DFT results

With HSE06, we obtain for a neutral O vacancy (site 4 of 4) in Mg2CuAs2O8 (P-1) (26-atom cell) a calculated E_LUMO − E_HOMO of 3.059 eV, a net μ_spin per cell of 2 Bohr magnetons and a maximum local spin moment of 0.760 Bohr magnetons.
With DD-RSH-CAM, we obtain for a neutral V_{N} center in CdAg3RbC6N6 (P312, trigonal) (34 atoms/cell) a calculated E_LUMO − E_HOMO of 3.659 eV, a net μ_spin per cell of 1 Bohr magnetons and a maximum local spin moment of 0.616 Bohr magnetons.
With GGA-PBEsol, we obtain for a Bi_{S} center in a sheet of SnSSe (on 1 of 12 sublattice sites) a calculated E_LUMO − E_HOMO of 0.073 eV.
With optB88-vdW, we obtain for AlGa2InAs4 (Pm, monoclinic) a calculated E_LUMO − E_HOMO of 0.106 eV.
Calculations on a neutral In-on-Sb antisite (site 1 of 4) in In4GaPSb4 (Cm) (30-atom cell) with WC yield a calculated E_LUMO − E_HOMO of 0.000 eV.
With vdW-DF-cx, we obtain for a Zr_{Pd} center (site 3 of 3) in tetragonal palladium sulfide (on 1 of 16 sublattice sites) a calculated E_LUMO − E_HOMO of 0.000 eV.
Calculations on a Ti_{Sc} center in Zn4RhSc (F-43m, cubic) (on 1 of 4 sublattice sites) with HSE06 (remark: doubtful: the moment doesn't fit the electron count, so bands are partly filled on this k-mesh) yield a calculated E_LUMO − E_HOMO of 0.000 eV, a net μ_spin per cell of 1.748 Bohr magnetons and a maximum local spin moment of 1.238 Bohr magnetons.
With HSE06, we obtain for a neutral F interstitial in FrPbCO3F (P-6m2) (28-atom cell) a calculated E_LUMO − E_HOMO of 0.000 eV.
With HSE06, we obtain for a N_{O} center (4-fold site) in CoBaSe2O8 (R-3, rhombohedral) (on 1 of 24 sublattice sites) a calculated E_LUMO − E_HOMO of 1.744 eV, a net μ_spin per cell of 10 Bohr magnetons and a maximum local spin moment of 3.143 Bohr magnetons.
With HSE06, we obtain for a neutral V_{Sb} center (site 1 of 4) in AlInAsSb (Cm, monoclinic) (32 atoms/cell) a calculated E_LUMO − E_HOMO of 0.000 eV.
Calculations on a neutral In_{i} center in Ga3In3As2Sb4 (P3m1, trigonal) (36 atoms/cell) with AM05 yield a calculated E_LUMO − E_HOMO of 0.000 eV.
Calculations on Gd substituting for In in zinc-blende InSb (F-43m) (12.5% Gd) with BEEF-vdW yield a calculated E_LUMO − E_HOMO of 0.000 eV.
With HSE06, we obtain for SnCd3K2P4 (P1, triclinic) a calculated E_LUMO − E_HOMO of 0.117 eV.
Calculations on a Pb_{Ag} center in CrAgSrSe3 (P21/m, monoclinic) (on 1 of 4 sublattice sites) with B3LYP yield a calculated E_LUMO − E_HOMO of 1.046 eV, a net μ_spin per cell of 13 Bohr magnetons and a maximum local spin moment of 3.600 Bohr magnetons.
With GGA-PBEsol, we obtain for a neutral Ru vacancy in RuSn (Pm-3m) (32-atom cell) a calculated E_LUMO − E_HOMO of 0.000 eV.
With OFR2, we obtain for Fe3NbLi4O12 (P2, monoclinic) (remark: not the ground state) a calculated E_LUMO − E_HOMO of 0.017 eV.
Calculations on a neutral Vac_{Sr} center (site 2 of 2) in VSr3N3 (Cmcm, orthorhombic) (28 atoms/cell) with DD-RSH-CAM yield a calculated E_LUMO − E_HOMO of 0.868 eV, a net μ_spin per cell of 2 Bohr magnetons and a maximum local spin moment of 0.688 Bohr magnetons.
Calculations on a Ga_{Ge} center in GeSi5 (Amm2, orthorhombic) (on 1 of 12 sublattice sites) with HSE06 yield a calculated E_LUMO − E_HOMO of 0.000 eV.
With r2SCANh, we obtain for a neutral P vacancy (site 6 of 6) in InAl3B2P6 (P3m1) (36-atom cell) a calculated E_LUMO − E_HOMO of 0.771 eV, a net μ_spin per cell of 1 Bohr magnetons and a maximum local spin moment of 0.170 Bohr magnetons.
With HSE06, we obtain for a neutral V_{Ge} center (next to 1 Si and 3 Sn) in Si7Ge2Sn5 (Cm, monoclinic) (42 atoms/cell) a calculated E_LUMO − E_HOMO of 0.000 eV.
Calculations on a Ru_{Zr} center in reidite (zirconium silicate) (I41/a, tetragonal) (on 1 of 4 sublattice sites) with HSE06 yield a calculated E_LUMO − E_HOMO of 2.178 eV, a net μ_spin per cell of 2 Bohr magnetons and a maximum local spin moment of 1.416 Bohr magnetons.
Calculations on Cd substituting for Sn in rock-salt SnTe (Fm-3m) (1 in 16) with r2SCAN+rVV10 yield a calculated E_LUMO − E_HOMO of 0.000 eV.
Calculations on Se substituting for As (site 4 of 5) in InGa4As5 (Cm) (1 in 15) with rev-vdW-DF2 yield a calculated E_LUMO − E_HOMO of 0.000 eV.
With DSH, we obtain for an I_{Po} center in TaK3Se2Po2 (Fmm2, orthorhombic) (on 1 of 8 sublattice sites) a calculated E_LUMO − E_HOMO of 1.951 eV, a net μ_spin per cell of 1 Bohr magnetons and a maximum local spin moment of 0.590 Bohr magnetons.
With r2SCAN+rVV10, we obtain for a neutral Ge vacancy (next to 2 Ge and 2 Si) in Ge2Si3 (I-4m2) (50-atom cell) a calculated E_LUMO − E_HOMO of 0.000 eV.
Calculations on Rh2SrP2 (P3221, trigonal) with LDA yield a calculated E_LUMO − E_HOMO of 0.112 eV.
Calculations on an As_{Sb} center in Sn2Sb2Se5 (P-3m1, trigonal) (on 1 of 8 sublattice sites) with rVV10 yield a calculated E_LUMO − E_HOMO of 0.117 eV.
Calculations on a Cr_{Mg} center in magnesium oxide (on 1 of 27 sublattice sites) with HSE06 yield a calculated E_LUMO − E_HOMO of 2.899 eV, a net μ_spin per cell of 4 Bohr magnetons and a maximum local spin moment of 3.347 Bohr magnetons.
Calculations on a Fe_{Si} center in beta-cristobalite silica (I-42d, tetragonal) (on 1 of 8 sublattice sites) with r²SCAN yield a calculated E_LUMO − E_HOMO of 0.960 eV.
Calculations on a Ga_{In} center (site 8 of 8) in In8As5Sb3 (Pm, monoclinic) (on 1 of 16 sublattice sites) with LDA yield a calculated E_LUMO − E_HOMO of 0.000 eV.
With TPSSh, we obtain for Ga2In4As5Sb (P2, monoclinic) (remark: doubtful: the run may have ended in a false, metastable or unconverged electronic or spin state) a calculated E_LUMO − E_HOMO of 0.091 eV.
With M05-2X, we obtain for a Ta_{Li} center in ilmenite lithium niobate (on 1 of 8 sublattice sites) a calculated E_LUMO − E_HOMO of 4.014 eV.